Computed values

* GeNbY in No. 139: PET-MAD-S 1.6 (machine-learned potential) arithmetic mean of the Voigt and Reuss shear moduli 53.44 GPa, VRH-averaged elastic modulus E 133.9 GPa, elastic constant C11 139.2 GPa, elastic constant C12 96.88 GPa, elastic constant C13 49.05 GPa, elastic constant C33 149.4 GPa
* FeGa2 in No. 70: PET-OMat-S (machine-learned potential) arithmetic mean of the Voigt and Reuss shear moduli 51.80 GPa, VRH-averaged elastic modulus E 135.7 GPa, ν_VRH 0.310, polycrystalline longitudinal sound velocity 4.860 km s⁻¹, isotropic aggregate V_S 2.550 km s⁻¹, θ_D from elastic constants 356.0 K
* GeS2Sr in No. 123: PET-OMat-S (machine-learned potential) arithmetic mean of the Voigt and Reuss shear moduli 31.63 GPa, VRH-averaged elastic modulus E 79.33 GPa, elastic constant C11 94.39 GPa, elastic constant C12 44.47 GPa, elastic constant C13 19.37 GPa, elastic constant C33 128.9 GPa
* AcLi2NaSb2 in No. 164: PET-OMat-S (machine-learned potential) arithmetic mean of the Voigt and Reuss shear moduli 28.78 GPa, VRH-averaged elastic modulus E 68.32 GPa, elastic constant C11 79.26 GPa, elastic constant C12 15.91 GPa, elastic constant C13 17.58 GPa, elastic constant C33 67.54 GPa
* Cu3FeZr4 in No. 123: EAM (force field) arithmetic mean of the Voigt and Reuss shear moduli 44.27 GPa, VRH-averaged elastic modulus E 118.0 GPa, elastic constant C11 143.8 GPa, elastic constant C12 104.7 GPa, elastic constant C13 104.1 GPa, elastic constant C33 148.1 GPa
* Ag8Nb in No. 139: SevenNet-0 (machine-learned potential) arithmetic mean of the Voigt and Reuss shear moduli 19.27 GPa, VRH-averaged elastic modulus E 54.21 GPa, elastic constant C11 125.2 GPa, elastic constant C12 79.78 GPa, elastic constant C13 88.85 GPa, elastic constant C33 108.7 GPa
* AuCuP2Sr2 in No. 187, on the lattice of Sr2NiCuP2: PET-OMat-S (machine-learned potential) arithmetic mean of the Voigt and Reuss shear moduli 48.08 GPa, VRH-averaged elastic modulus E 123.8 GPa, elastic constant C11 193.5 GPa, elastic constant C12 82.33 GPa, elastic constant C13 57.69 GPa, elastic constant C33 121.7 GPa
* GaHfPdRu in No. 216, on the lattice of HfPdNiGa: MACE-MPA-0 (machine-learned potential) arithmetic mean of the Voigt and Reuss shear moduli 36.13 GPa, VRH-averaged elastic modulus E 102.5 GPa, elastic constant C11 222.2 GPa, elastic constant C12 201.9 GPa, elastic constant C44 78.32 GPa, ν_VRH 0.418
* HfMo3N4 in No. 12: PET-OMAD-S (machine-learned potential) arithmetic mean of the Voigt and Reuss shear moduli 184.7 GPa, VRH-averaged elastic modulus E 463.1 GPa, ν_VRH 0.254, polycrystalline longitudinal sound velocity 7.279 km s⁻¹, isotropic aggregate V_S 4.181 km s⁻¹, θ_D from elastic constants 636.2 K
* FeGeRhTi in No. 216: MACE-MPA-0 (machine-learned potential) arithmetic mean of the Voigt and Reuss shear moduli 62.61 GPa, VRH-averaged elastic modulus E 171.2 GPa, elastic constant C11 264.1 GPa, elastic constant C12 189.9 GPa, elastic constant C44 88.90 GPa, ν_VRH 0.367
* MgNiZn10 in No. 44: PET-OMat-S (machine-learned potential) arithmetic mean of the Voigt and Reuss shear moduli 31.00 GPa, VRH-averaged elastic modulus E 82.19 GPa, ν_VRH 0.326, polycrystalline longitudinal sound velocity 4.147 km s⁻¹, isotropic aggregate V_S 2.109 km s⁻¹, θ_D from elastic constants 287.7 K
* Co5Rh4 in No. 139: PET-OMat-S (machine-learned potential) arithmetic mean of the Voigt and Reuss shear moduli 95.17 GPa, VRH-averaged elastic modulus E 220.7 GPa, elastic constant C11 262.4 GPa, elastic constant C12 -8.05 GPa, elastic constant C13 71.12 GPa, elastic constant C33 179.5 GPa
* Pb7SnS8 in Fm-3m: DFT (r2SCAN) arithmetic mean of the Voigt and Reuss shear moduli 32.46 GPa, VRH-averaged elastic modulus E 82.04 GPa, elastic constant C11 139.1 GPa, elastic constant C12 17.24 GPa, elastic constant C44 20.71 GPa
* As4Fe3La2Mn in No. 115: SevenNet-0 (machine-learned potential) (remark: not the ground state) arithmetic mean of the Voigt and Reuss shear moduli 25.40 GPa, VRH-averaged elastic modulus E 69.31 GPa, elastic constant C11 111.8 GPa, elastic constant C12 62.29 GPa, elastic constant C13 72.83 GPa, elastic constant C33 135.8 GPa
* cubic inverse perovskite OSiSr3: MACE-MPA-0 (machine-learned potential) arithmetic mean of the Voigt and Reuss shear moduli 35.58 GPa, VRH-averaged elastic modulus E 84.51 GPa, elastic constant C11 90.25 GPa, elastic constant C12 22.48 GPa, elastic constant C44 36.76 GPa, ν_VRH 0.188
* Pt2AgIn4 in R-3m: MACE-MPA-0 (machine-learned potential) arithmetic mean of the Voigt and Reuss shear moduli 19.22 GPa, VRH-averaged elastic modulus E 52.44 GPa, elastic constant C11 80.56 GPa, elastic constant C12 50.10 GPa, elastic constant C13 50.78 GPa, elastic constant C33 129.2 GPa